- Sc3GaO6 [R-3], no spin: r²SCAN bulk modulus K 190 GPa
- Pr6Ni2N [C2/m]: r²SCAN bulk modulus K 44 GPa
- KNd3Te4 [P63/mmc]: r2SCAN+rVV10 bulk modulus K 42 GPa
- CaPbTi2O6 [Pmc21]: r²SCAN bulk modulus K 132 GPa
- Mn3Al5 [I4/mmm]: r²SCAN bulk modulus K 99 GPa
- Ag2HgSiTe3Se [Cm]: r2SCAN+rVV10 bulk modulus K 38 GPa
- Pr2Cu2Ge3 [Cmcm]: r²SCAN bulk modulus K 94 GPa
- HoCoGe [Pnma]: r²SCAN bulk modulus K 86 GPa
- LaPaS$_4$ [R-3m]: r²SCAN bulk modulus K 85 GPa
- Sc$_2$PdAl [P4/mmm]: r²SCAN bulk modulus K 98 GPa
- ScAl$_2$CON [R-3m]: r²SCAN bulk modulus K 192 GPa
- Cs$_2$TiSe$_4$ [C2/m]: r2SCAN+rVV10 bulk modulus K 17 GPa
- KAg$_3$In$_2$ [Cmcm]: r²SCAN bulk modulus K 40 GPa
- Zr$_4$AlN$_2$ [Cmcm]: r²SCAN bulk modulus K 168 GPa
- Ca2AlGe [Amm2]: r²SCAN bulk modulus K 45 GPa
- Y$_2$SnSe [I4$_1$/amd]: r2SCAN+rVV10 bulk modulus K 68 GPa